## CH3NHCH2* → CH3NHCH* + H* on Co(0001)
RPBE//rev-vdW-DF2 results
activation barrier from the adsorbed reactant: 0.58 eV

## Al(CH3)3F* → Al(CH3)3* + F* on Rh(111)
optB88-vdW//rev-vdW-DF2 results
remark: the same calculation in rev-vdW-DF2 missed its lab check; a bond is so stretched that an adsorbate may be little more than its pieces; a pose with a barely broken bond is lower; only an estimate, as no saddle converged
activation barrier from the adsorbed reactant: 0.45 eV

## ring-opening step cyclo[C(C)CHCHCHCHCH]* -> CHCHCHCHCHCC* on the Mo(110) surface
RPBE//rev-vdW-DF2 results
activation barrier from the adsorbed reactant: 0.78 eV

## CCCHCH(O)O* fragmentation step giving CHCC* + HCOO* on an W(110) slab
RPBE//rev-vdW-DF2 results
activation barrier from the adsorbed reactant: 1.04 eV

## the reaction N(CH3)2* → CH3NCH2* + H* on Ru(0001)
optB88-vdW//rev-vdW-DF2 results
remark: the same calculation in rev-vdW-DF2 missed its lab check
activation barrier from the adsorbed reactant: 0.49 eV

## the reaction AlH2(iPr-amd)* → AlH2* + iPr-amd* on Cu(111), iPr-amd: N,N'-diisopropylacetamidinate
optB88-vdW//rev-vdW-DF2 results
remark: the same calculation in rev-vdW-DF2 missed its lab check; only an estimate, as no saddle converged
activation barrier from the adsorbed reactant: 1.93 eV
energy of the transition state relative to the gas-phase reactant: 0.14 eV

## the reaction SiCl3OCH(CH3)2* → CH3CH(CH3)O* + SiCl3* on Si-terminated C54-TiSi2(111)
r2SCAN+rVV10//rev-vdW-DF2 results
remark: the same calculation in rev-vdW-DF2 missed its lab check; only an estimate, as no saddle converged
activation barrier from the adsorbed reactant: 1.46 eV
energy of the transition state relative to the gas-phase reactant: 0.87 eV

## AlCl2* → AlCl* + Cl* on Ni(111)
r2SCAN+rVV10//rev-vdW-DF2 results
remark: the same calculation in rev-vdW-DF2 missed its lab check
activation barrier from the adsorbed reactant: 0.09 eV